Within DFT (r2SCAN), As1 Ba1 Fe2 P1 [I4mm, tetragonal] is found to have a bulk resistivity times mean free path along the axis where the product is largest of 158 ×10⁻¹⁶ Ω m².
Ge2 Ni3 Sr1 [C2/m, monoclinic] was studied in DFT (r2SCAN), where its bulk resistivity times mean free path along the axis where the product is largest equals 30.8 ×10⁻¹⁶ Ω m².
Within DFT (r2SCAN), C1 P2 V5 [Pbam, orthorhombic] is found to have a bulk resistivity times mean free path along the axis where the product is largest of 24.2 ×10⁻¹⁶ Ω m².
Bi6 Ir1 Pd1 [R$\bar{3}$, rhombohedral] was studied in r2SCAN+rVV10, where its bulk resistivity times mean free path along the axis where the product is largest equals 21.2 ×10⁻¹⁶ Ω m².